Calculated properties

| Compound | Space group | Case | Theory | Result | experiment |
|---|---|---|---|---|---|
| trigonal AgTeSe | P3̄m1 | - | r2SCAN+rVV10 | volume 23.5 Å³/atom | - |
| hexagonal Rb₄BaW₃O₁₂ | P6₃ | - | r²SCAN | ΔE_f -2.49 eV atom⁻¹ | - |
| orthorhombic CdTeO₃ | Pnma | - | an optimally tuned hybrid (PBE-based, with a spin-orbit correction) | calculated E_g^dir − E_g (optimally tuned hybrid) 0.20 eV | - |
| hexagonal YHPo | P6̄m2 | temperature: 300, bands: hse06, doping: 19 | Boltzmann transport at a constant relaxation time (r2SCAN's bands fitted to HSE06's, without spin-orbit coupling) | thermopower at n = 10¹⁹ cm⁻³ and T = 300 K within the constant scattering time approximation -221 μV K⁻¹; m*_cond (10¹⁹ electrons/cm³, 300 K) 0.26 m0; Fermi surface complexity factor at an electron concentration of 10¹⁹ cm⁻³ and 300 K 3.0; maximum n-type power factor at 300 K (τ = 10 fs) 39.7 μW/(cm K²); (S²σ)_max for electron doping along the highest-PF axis (CRTA, τ = 10 fs, T = 300 K) 60.1 μW/(cm K²); n-type power factor anisotropy at 300 K (best-axis peak over worst-axis value at the same doping) 1.8 | - |
| tetragonal CuBO₂ | I4̄2d | - | HSE | calculated E_gap 2.89 eV | - |
| hexagonal Mg₂PtBe | P6₃/mmc | - | r²SCAN | magnetic moment 0.00 μB per atom | - |
| orthorhombic Rb₂NiP₂ | Cmcm | - | r2SCAN+rVV10 | ΔE_f -0.56 eV atom⁻¹ | - |
| trigonal Lu₃H₂Br₄ | P3̄m1 | - | r2SCAN+rVV10, for the best-conducting or the mean polarisation | lowest plasmon energy for the electric field along the most conductive direction or averaged over directions 3.54 eV | - |
| tetragonal Na₂SrZn | P4mm | - | linear response in PBEsol | λ_e-ph 0.24 | - |
| Cs3Sn2Br9 | P3m1 | - | r2SCAN+rVV10 with independent particles and HSE06's gap, at long wavelengths | long-wavelength birefringence in the independent-particle approximation 0.081; static refractive index in the independent-particle approximation 2.28 | - |
| hexagonal SrPd₃Be₂ | P6/mmm | - | r²SCAN | calculated E_gap 0.00 eV | - |
| Co3O4 | Fd-3m | - | r2SCAN+U | ΔE_f -1.31 eV atom⁻¹ | formation enthalpy -866.7 kJ/mol (298 K) |